DFT results

At the r2SCAN+rVV10 level, sulvanite-type copper tantalum telluride shows a shear modulus of 25 GPa and a Young's modulus of elasticity of 61 GPa.
At the a learned potential, harmonic, on a structure that the potential relaxed and DFT didn't level, YCrWO6 (space group P312, trigonal) shows a lowest zone-center optical phonon frequency (MLIP, imaginary shown as negative) of 118 cm-1, a maximum phonon frequency at Γ from a machine-learned interatomic potential (no NAC) of 815 cm-1, a lowest vibrational wavenumber among modes that double the unit cell (machine-learned force field, negative when imaginary) of 46 cm-1, a largest imaginary phonon frequency from a machine-learning potential (given as negative, 0 if none) of 0 cm-1, a maximum phonon frequency (machine-learning potential) of 816 cm-1 and an average phonon frequency from a machine-learning interatomic potential of 386 cm-1.